crystal & space group & case & theory & result \\
\hline
Ba2Sr2AsSbI2 & #10 & in the Ba2Sr2AsSbBr2 lattice & HSE06 & mean distance to the nearest neighbour 3.258 Å; mean distance from the I site to its 6 nearest neighbours 3.569 Å \\
Mo2SSe2Te & #160 & +2.4% biaxial (0001) strain at constant perpendicular cell length & r2SCAN+D3(BJ) & mean distance to the nearest neighbour 2.542 Å; shortest distance from S to its first shell of neighbours 2.454 Å; longest distance from S to its first shell of neighbours 2.454 Å \\
nickel rhodium fluoride (NiRhF6) & #148 & in the ZnRhF6 lattice & r2SCAN & mean distance to the nearest neighbour 1.937 Å; mean distance from the Ni site to its 6 nearest neighbours 1.976 Å \\
Rb2SeCl4IBr & #107 & under +0.75% shear between [100] and [001] & r2SCAN & mean distance to the nearest neighbour 2.758 Å; shortest distance from Se to its first shell of neighbours 2.424 Å; longest distance from Se to its first shell of neighbours 2.761 Å \\